First-principles data

Q: What does hybrid DFT (HSE06) give for Sr on Hf's site in HfO2 [Pca21] (net spin 1 μB at charge +1 and 0 μB at charge 0) (remark: the same atoms are lower as another defect; from an extrapolated curve; such values missed their lab check)?
A: The lattice relaxation energy in charge state +1, starting from the relaxed structure of charge state 0 is 1.14 eV and the mean number of phonons emitted (Huang–Rhys factor) on relaxing in charge state +1 from the charge 0 geometry is 33.

Task: estimate the ωB97M-V//ωB97X-D3(BJ) result for the gas-phase dissociative electron attachment e⁻ + BCl2(iPr-amd) → BCl2 + iPr-amd⁻ (iPr-amd: N,N'-diisopropylacetamidinato) (remark: not checked against measurements).
Answer: thermodynamic energy threshold E_thr at 0 K 3.61 eV

Q: What does r2SCAN+rVV10 on rev-vdW-DF2 geometries give for an ordered monolayer of the phosphonic acid C6H2F5O3P (R-PO(OH)2 → RPO3H* + H*, R = pentafluorophenyl, H* on a surface anion) on pristine AlN(10-10) (2-molecule cell, 3.24 molecules/nm²) (remark: not checked against measurements; protons moved, so the layer isn't quite the equation's product)?
A: The SAM formation energy per molecule vs the unfunctionalized surface and gas-phase precursor (negative if exothermic) is -7.44 eV.

Task: estimate the DFT (r2SCAN) result for Ru_Al at the Al-terminated θ-CuAl2(001)/O-terminated α-quartz SiO2(0001) coincidence interface (area per solute 1.08 nm², supercell with 3:5 surface cells, rotation angle 15°, in-plane strains in SiO2 of 3.5% and -0.4%) (remark: this method missed its lab check; an idealized interface, with no sites tried inside the SiO2; the partner has distorted; a lower, rearranged form isn't counted; may depend strongly on the coverage; the conductor would break within itself first; the fracture surfaces are metastable; the bare oxygen-rich face may have a lower form).
Answer: solute-induced change in the work of separation per solute atom in the Rice-Wang model, solute on the CuAl2 side after fracture (negative = embrittling) 0.37 eV and change in ideal work of separation per unit area on solute segregation, solute remaining on the CuAl2 surface 0.05 J m⁻²

Q: What does DFT (r2SCAN) give for the N-W pair (N(S)–W(Mo)) in molybdenite (moly disulfide) [P6_3/mmc] (2H structure, lattice parameters fixed at measured values, net charge -1) (remark: such values missed their lab check, which had only other elements)?
A: The initial-state contribution to the Mo 3d XPS binding-energy shift from the pristine crystal, averaged over 2 atoms 2.4 Å from the defect centre is -0.42 eV, the S 2p binding energy shift relative to defect-free bulk in the initial-state approximation (single atom 2.4 Å from the defect centre) is -0.56 eV, the initial-state contribution to the S 2p XPS binding-energy shift from the pristine crystal, averaged over 2 atoms 2.6 Å from the defect centre is -0.47 eV, the initial-state contribution to the S 2p XPS binding-energy shift from the pristine crystal, averaged over 2 atoms 3.2 Å from the defect centre is -0.42 eV, the initial-state contribution to the Mo 3d XPS binding-energy shift from the pristine crystal, averaged over 2 atoms 3.3 Å from the defect centre is -0.40 eV and the initial-state contribution to the S 2p XPS binding-energy shift from the pristine crystal, averaged over 2 atoms 3.4 Å from the defect centre is -0.49 eV.

Q: What does rev-vdW-DF2 give for an ordered monolayer of the phosphonic acid C11H26NO3P (R-PO(OH)2 → RPO3H* + ½ H2, R = 11-aminoundecyl) on bare Ag(111) (4.63 molecules per nm², 1 per cell) (remark: this kind of calculation missed its lab check; such changes were mostly too negative)?
A: The overlayer-induced change in work function ΔW is -1.64 eV.

Task: estimate the PBEsol with a finer k-mesh on r2SCAN+rVV10 geometries result for a zero-bias junction of FE Hf0.5Zr0.5O2(001) (Pca2_1) with Ti-terminated TiN(111) on both sides (8 cation planes thick, ordered alloy, rock-salt TiN strained to fit the film, abrupt single-domain model, polarization counted from cubic fluorite, polarized from bottom to top, with one added O atom between cation planes 3 and 4 from the bottom, one per 79 Å², neutral cell) (remark: not checked against measurements; the film became distorted at an interface).
Answer: ΔEf(added O), O2 reference at 0 K, uncorrected -2.78 eV

Task: estimate the DFT (r2SCAN) result for diffusion of the pair of substitutional Mg and a vacancy on Ni sites along the (011) twin boundary in MnP-type NiSi (remark: not checked against measurements).
Answer: ΔE_seg (reference: same defect in bulk NiSi, negative = segregation favored) -0.94 eV

Q: What does RPBE give for the Σ5 (210)[001] symmetric tilt GB in CsCl-type NiAl with Mn on Al sites (1.36 solutes per nm² of boundary) (remark: not checked against measurements)?
A: The ΔE_seg, most stable site, referenced to the like site in bulk NiAl (negative for binding) is -0.30 eV.

Q: What does DFT (r2SCAN) give for an O atom (bonded to 1 Ga and 3 Zn; 3.42 Å from the defect) at interstitial H (charge +1; as a hydroxyl; nearest metals Zn at 2.4 Å, Zn at 2.6 Å, Ga at 2.6 Å, In at 2.8 Å and Ga at 2.8 Å) in amorphous mixed oxide of indium, gallium and zinc in the atomic proportions 1:1:2 (remark: not checked against measurements; a learned potential made the glass; without the cell's charged background, about 0.2 eV higher per unit of positive charge; with the core hole its sign may differ)?
A: The initial-state O 1s core-level binding energy shift relative to the O average in the defect-free film is 0.76 eV and the initial-state oxygen 1s core-electron binding energy minus that of the same atom without the defect is 0.06 eV.

Q: What does PBEsol on HSE06 geometries give for the Ca-Cu pair (Ca(Al)–Cu(i)) in alpha-aluminum(III) oxide [R-3c] (charge +1, spin 1/2, about C1 symmetry, nucleus: Ca with 6 O at 2.06 to 2.31 Å, part of the defect, 3.86 Å from the atom with the most spin)?
A: The ⁴³Ca nuclear quadrupole coupling constant is -4.09 MHz and the net spin within the atom's Voronoi cell is 0.003 electrons.

Task: estimate the LAK ΔSCF on r2SCAN geometries result for an O atom (neighbours Ga at 1.85 Å (which has 4 O), Zn at 1.99 Å (4 O), Zn at 2.00 Å (4 O), In at 2.44 Å (5 O); 1.94 Å from the defect) at an O vacancy (charge +2; the missing O was bonded to 1 In and 2 Zn; nearest metals Zn at 2.0 Å, In at 2.2 Å, Zn at 2.4 Å, Ga at 2.7 Å and Ga at 2.7 Å) in a-InGaZnO4 (remark: not checked against measurements; a learned potential made the glass; without the cell's charged background, about 0.2 eV higher per unit of positive charge).
Answer: O 1s binding energy relative to the average for oxygen in the defect-free film 0.63 eV

Q: What does ωB97M-V/C-PCM//B3LYP-D4 give for the H2O2-induced oxidation in water of the Ga–P linkage in a Ga(OH)2(H2O)–PH2 cluster representing GaP (microsolvated by 4 additional H2O, c(etchant) = 1 mol/L, oxidation in multiple steps) (remark: this method missed its lab check; probably too high, as this functional overestimates saddles with a long O-O bond; the metal has fewer neighbors than in many solids, so may react far more easily than its film; the metal may hold too few waters; ωB97M-V's barriers on metals are below measured ones)?
A: The Δ‡G at 25 °C (greatest increase from the reactants or any preceding local minimum) is 109.7 kJ mol⁻¹ and the per-bond log10 TST rate (rate in s⁻¹) for 1 M etchant at T = 25 °C is -6.4.

Task: estimate the LAK on r2SCAN geometries result for an O atom (bonded to 1 In and 2 Ga; 2.98 Å from the defect) at an O vacancy (charge +2; the missing O was bonded to 1 In and 2 Ga; nearest metals Ga at 2.5 Å, In at 2.7 Å, In at 3.4 Å, Ga at 3.6 Å and Ga at 3.7 Å) in amorphous indium-gallium oxide (1:5 In:Ga) (remark: such values missed their lab check; a learned potential made the glass; includes a lasting rearrangement of the glass).
Answer: nuclear quadrupole coupling constant C_Q of ¹⁷O 4.55 MHz

Task: estimate the LAK on r2SCAN geometries result for an O atom (bonded to 3 In; 2.56 Å from the defect) at an O vacancy with one H 4.3 Å away (charge -1; as H on metal; the missing O was bonded to 2 In and 1 Ga; the metals nearest to the vacant site are In at 1.8 Å, In at 2.0 Å, In at 2.2 Å, In at 2.3 Å and In at 3.8 Å) in amorphous indium-gallium oxide (2:1 In:Ga) (remark: such values missed their lab check; a learned potential made the glass; it may ionize in a larger cell; metals trap two of the electrons, and in HSE06 such forms are almost never as stable as charge +1).
Answer: nuclear quadrupole coupling constant C_Q of ¹⁷O -2.77 MHz

Task: estimate the r2SCAN+rVV10 result for the reaction Ta-O-H* + InMe3 → Ta-O-InMe2* + CH4 (next cycle's ligand exchange; following O-H* + TaCl5 → O-TaCl4* + HCl and then O-TaCl4* + H2O → O-TaCl3(OH)* + HCl and then O-TaCl3(OH)* + H2O → O-TaCl2(OH)2* + HCl and then O-TaCl2(OH)2* + H2O → O-TaCl(OH)3* + HCl and then O-TaCl(OH)3* + H2O → O-Ta(OH)4* + HCl; the grafted Ta is bonded to one O and one OH of the surface) on (101)-oriented alpha-cristobalite SiO2 with a silanol number of 4.9 OH/nm2 (all single silanols) (A_cell = 1.63 nm²).
Answer: ZPE(TS) − ZPE(adsorbed reactants) -0.06 eV, vibrational zero-point contribution to the saddle-point energy relative to the reactants at infinite separation -0.01 eV, ΔZPE of adsorption prior to reaction 0.05 eV and zero-point contribution to the reaction energy, with reactants and products each at infinite separation 0.07 eV

Q: What does DD-PBE0 on r2SCAN geometries give for amorphous Al2SiO5 with one added Mo atom (q = +1, EF = Eg/2 above the VBM, average of the lowest-energy sites of all cells) (remark: not checked against measurements; a learned potential made the glass)?
A: The solution energy with a gas-phase Mo atom as reference is -2.24 eV.

Task: estimate the rev-vdW-DF2 on r2SCAN+rVV10 geometries result for the reaction Zr-O + HCl → Zr-Cl + H-O of one molecule with one Zr-O bond in amorphous Zr2Al2O7 (at one 2.32 Å bond picked as typical, with the attacked Zr bonded to 8 O, and the leaving O to 2 Al and 2 Zr at angles of 95°, 97° and 107° to the bond) (remark: the same calculation in r2SCAN+rVV10 missed its lab check on reaction energies; a learned potential made the glass; other bonds change too; the search is unsure in glasses with a metal; the molecule falls apart with no barrier; the attacked bond doesn't fully break).
Answer: ΔrE relative to the infinitely separated molecule and glass, negative if exoergic 2.08 eV

Q: What does DFT (r2SCAN) give for Be on C's site next to Be on C's site in C [Fd-3m] (in its lowest form at each charge)?
A: The charge-state -2 relaxation volume, Fermi level pinned to the valence band edge is 7.7 Å^3, the relaxation volume ΔV_rel of the -2 charge state, Fermi energy at the conduction band edge is 6.0 Å^3, the strain derivative of the defect formation energy, dE_f/dε, for biaxial tension in the (001) plane, q = -2, EF at the VBM is -385 meV/%, the lowest slope of formation energy vs. tensile strain among defect orientations, uniaxial stress along [110], charge -2, Fermi level at the valence band maximum is -273 meV/% and the strain coefficient of the formation energy (tension positive) for uniaxial loading along [110] with free lateral relaxation, most positive over orientations, charge -2, Fermi level at EV is -107 meV/%.

Q: What does DFT (r2SCAN) give for Rh migration by the vacancy mechanism in CoSi2 [Fm-3m] (on Co's site, paired with a vacancy of Co)?
A: The Bader charge on Rh at the saddle point is -1.56 e, the m_Rh at the TS is 0 Bohr magnetons, the relaxation volume at the saddle point is 9.4 Å^3, the d_min(Rh-Si) at the TS is 2.37 angstrom and the d_min(Rh-Co) at the TS is 2.75 angstrom.

Task: estimate the rev-vdW-DF2 result for the band of the antisymmetric N-C stretch of CH3 bonded to N (2 modes per cell) at the reacting site after the step N-H* + SiMe2(NMe2)2 → N-SiMe(NMe2)2* + CH4 on β-Si3N4(0001) with surface densities of 6.0 nm⁻² for NH2 and 6.0 nm⁻² for NH (1.5 nm² per periodic cell) (remark: such values missed their lab check in r2SCAN+rVV10; the product may have lower forms).
Answer: intensity-weighted band center in the harmonic approximation 1165 cm-1

Q: What does PW6B95-D3(BJ)//ωB97X-D3(BJ) give for the reaction of Mo(CH3O)2Cl3 with CH3OH to form Mo(CH3O)3Cl2 and HCl in the gas phase (remark: the same calculation in ωB97M-V missed its lab check on activation energies; the saddle lies below the separated products)?
A: The activation enthalpy at 298 K relative to the separated reactants on the doublet surface is -11.1 kJ mol⁻¹.

Task: estimate the harmonic transition-state theory on RPBE//rev-vdW-DF2 result for the reaction dmap* → CH3N(CH2)CH2CH(CH3)O* + H* on Al/Cu-terminated θ-CuAl2(101) (dmap: 1-dimethylamino-2-propoxide).
Answer: log10 kf(200 °C) in s⁻¹ -5.5, log10 kf(300 °C) in s⁻¹ -2.3 and log10 kf(400 °C) in s⁻¹ -0.1

Q: What does rev-vdW-DF2 give for the elementary step *Al(CH3CH(CH2)CH3)3Cl → *Al(CH3CH(CH2)CH3)3 + *Cl over the Al-terminated RuAl (100) facet (remark: this method puts whole depositions too far uphill)?
A: The reaction energy with each species adsorbed separately is -0.09 eV.

Task: estimate the DFT (r2SCAN) result for a freestanding [110]-oriented nanowire, 0.92 nm in diameter, of diplatinum silicide (Pt2Si) [I4/mmm] (modeled as a periodic Pt16Si8 cell of 24 atoms) (remark: this method missed its lab check on elements' work functions; counted from a Fermi level inside its gap).
Answer: WF 4.97 eV

Task: estimate the r2SCAN-D4//ωB97X-D3(BJ) result for the reactant complex of the gas-phase oxidative addition Ru(CH3)Cp(CO) + H2O → RuH(CH3)Cp(OH)(CO) (multiplicity: singlet) (remark: not checked against measurements).
Answer: H(298 K) − ΣH(free reactants, 298 K) -65.0 kJ mol⁻¹

Task: estimate the DFT (r2SCAN) result for an O atom (bonded to 2 In and 1 Ga; 3.00 Å from the defect) at an O vacancy (charge +2; the missing O was bonded to 2 In, 1 Ga and 1 Zn; nearest metals In at 2.5 Å, Zn at 2.5 Å, In at 2.6 Å, Ga at 3.1 Å and Ga at 3.1 Å) in amorphous mixed oxide of indium, gallium and zinc in the atomic proportions 3:2:1 (remark: not checked against measurements; a learned potential made the glass; without the cell's charged background, about 0.2 eV higher per unit of positive charge; with the core hole its sign may differ).
Answer: initial-state O 1s core-level binding energy shift relative to the O average in the defect-free film -0.04 eV and initial-state oxygen 1s core-electron binding energy minus that of the same atom without the defect 0.16 eV

Task: estimate the r2SCAN+rVV10 result for the reaction O-H* + O-SiH2(NEt2)* → (O)2SiH2* + HNEt2 (later ligand exchange; following O-H* + SiH2(NEt2)2 → O-SiH2(NEt2)* + HNEt2; the grafted Si is bonded to one O of the surface) on Si(100)-2×1 surface with one OH and one H per dimer and all OH groups aligned on one side of the row (A_cell = 1.18 nm²) (remark: may be largely strain).
Answer: post-step minus pre-step surface dipole moment per cell (outward positive, any released gas excluded) -0.40 e Å

Task: estimate the harmonic transition-state theory on rev-vdW-DF2 result for the reaction MoO2(acac)2* → MoO2(acac)* + acac* on Mo(110) precovered with 24.0 B per nm² (1.75 nm² cell, acac: acetylacetonate) (remark: this method missed its lab check on clean surfaces' barriers; the search may have missed a lower arrangement of the layer; the saddle is mainly another motion than the bond's breaking; may be too fast, as any rise to the separated fragments isn't counted).
Answer: log10 of the reactive sticking probability at 300 °C 0.0

Q: What does hybrid DFT (HSE06) give for a near-interface Ga vacancy, SiO2 on (1-100) GaN (0.6 Å into the GaN from interface 2, at a site bonded to 3 N + 1 O, Fermi level at the VBM of GaN, against α-Ga) (remark: one site in one model; a nearby site is lower; a lower state of another sort isn't counted; not converged with the cell's size; a hybrid's energy for a metal is a doubtful reference; not checked against measurements)?
A: The formation energy, charge state -2 is 11.84 eV.

Q: What does r2SCAN+rVV10//rev-vdW-DF2 give for SiH2I2* → SiHI2* + H* on F-precovered, Si-terminated NbSi2(10-12) (16.3 F/nm²) (slab cell with a surface area of 1.53 nm²) (remark: the same calculation in rev-vdW-DF2 missed its lab check on clean surfaces' barriers; the layer has a lower arrangement that the search missed; the surface itself rearranges; the layer rearranges into a higher form than its reference, and a lower one may exist; may include a further rebuilding of the surface; only an estimate, as no saddle converged)?
A: The apparent activation energy relative to the gas-phase reactant is 1.80 eV.

Q: What does HISS give for O_i near the Al2O3/Al0.25Ga0.75N(0001) interface (5.9 Å into the Al0.25Ga0.75N from interface 1, the Ga face, (0001), of Al0.25Ga0.75N against Al2O3, bonded to 1 Al + 3 Ga at charge +2, bonded to 1 Al + 2 Ga at charge -2, Fermi level at the VBM of Al0.25Ga0.75N, against O2 molecules) (remark: one site in one model; its depth differs with its charge; not checked against measurements)?
A: The formation energy, charge state -2 is 8.23 eV.